D019 Ti3Al, calcium-for-titanium substitution, 1 in 18
functional: r2SCAN
cell parameter a: 5.798 Å
c-axis length: 4.687 Å
avg. dopant–NN distance (12 neighbors): 2.975 Å
volume change per atom: 3.099 %

SrPdP (Amm2, no. 38)
functional: HSE06
mean atomic volume: 22.0 Å³ per atom

CuAlSTe(010) surface (Cc, no. 9), 15.9 Å film
functional: r2SCAN
E_vac − E_VBM: 5.39 eV

RuCrP2 (Pmc21, no. 26)
functional: PBEsol
N(E) within ~0.2 eV of EF: 0.768 states/eV per atom

Sc3TaPt12 (P4/mmm, no. 123), neutral missing platinum atom (site 1 of 5), 32-atom cell, from the pure elements
functional: PBEsol
formation enthalpy: 2.46 eV

Cd2ZnSe3(110) surface (Cmc21, no. 36), 4.1 Å film
functional: HSE06
surface energy σ: 0.23 J/m2

Ca4Bi4O8IBr3 (Cm)
functional: r2SCAN
calculated energy gap: 3.60 eV

Ti2ZnSn (I4/mmm, no. 139), zirconium-for-titanium substitution, 1 in 18
functional: HSE06
substitution energy E_sub: -0.10 eV